Simulation summary

monoclinic CaNiSiO4·H2O (space group #9) was studied in r2SCAN+U shifted to the HSE06 gap, where its refractive index at 589 nm (at 49° from c) equals 1.70, its refractive index at 589 nm (along b) equals 1.71 and its refractive index at 589 nm (at 39° from a) equals 1.72.
tetragonal Sr2Mn2OSe2F2 (space group #139) was studied in r2SCAN meta-GGA, where its mean Bader basin volume (Sr) equals 17.2 Å³, its mean Bader basin volume (Mn) equals 11.1 Å³, its mean Bader basin volume (O) equals 13.6 Å³, its mean Bader basin volume (Se) equals 31.6 Å³ and its mean Bader basin volume (F) equals 14.0 Å³.
Within r2SCAN shifted to the HSE06 gap, orthorhombic BaLa2Ti3O10 (space group #63) is found to have an onset of direct absorption at 1 per μm of 4.12 eV, a computed onset above band gap of 0.51 eV, an onset of direct absorption at 10 per μm of 4.73 eV, a direct absorption at 589 nm of 0.00 per μm and an efficiency of an ideal solar cell 0.5 μm thick by direct absorption of 0.1 %.
Within r2SCAN meta-GGA, monoclinic Y2WCoSi2C (space group #8) is found to have a band centre from the Fermi level (filled shells, Si 3p) of -3.39 eV, an electrons per atom (filled shells, C 2p) of 3.2 and a band centre from the Fermi level (filled shells, C 2p) of -3.94 eV.
tetragonal K2TaO3F (space group #107) was studied in r2SCAN shifted to the HSE06 gap, where its refractive index at long wavelengths equals 1.78, its electronic permittivity equals 3.17, its refractive index at 589 nm equals 1.81, its birefringence at long wavelengths equals 0.051, its birefringence at 589 nm equals 0.064 and its Abbe number equals 34.
Within r2SCAN meta-GGA, YAB (YAl3(BO3)4) (space group R32) is found to have a field gradient Vzz (Y) of -4.74 ×10²¹ V/m², a field gradient's asymmetry (Y) of 0.00, a field gradient Vzz (Al) of -0.34 ×10²¹ V/m², a field gradient's asymmetry (Al) of 0.55, a quadrupole coupling size (Al) of 1.20 MHz and a highest NQR line (Al) of 0.341 MHz.
Within r2SCAN+rVV10, tetragonal CaAl2Se4 (space group #97) is found to have an energy of formation of -1.37 eV per atom.
rhombohedral Ba2Rh2Ga (space group #166) was studied in r2SCAN+rVV10, where its magnetisation equals 0.053 T and its spin polarisation at Fermi level equals 42 %.